gaseous VO(OiPr)3
functional: PBE0-D3(BJ)
shortest centre–ligand V–O bond length: 1.569 angstrom
maximum centre–ligand V–O bond distance: 1.753 angstrom
IAO net atomic charge on the central vanadium atom: 1.49 e
q(V) of the central atom from Bader analysis: 2.28 e

gaseous V(OEt)4
functional: PBE0-D3(BJ)
shortest centre–ligand V–O bond length: 1.763 angstrom
maximum centre–ligand V–O bond distance: 1.778 angstrom
IAO net atomic charge on the central vanadium atom: 1.50 e
q(V) of the central atom from Bader analysis: 2.16 e